DFT results

We ran one-shot HSE06 on r2SCAN+rVV10 orbitals and geometries on an unsupported (-111) nanosheet comprising 5 cationic layers of m-Hf₀.₅Zr₀.₅O₂ (P21/c) (alternating Hf and Zr planes, 5 H₂O adsorbed per 44 Å² cell on each surface) (remark: not checked against measurements) and found that its energy relative to the bulk monoclinic (P21/c) phase and free H2O at 0 K is -136.9 meV per cation.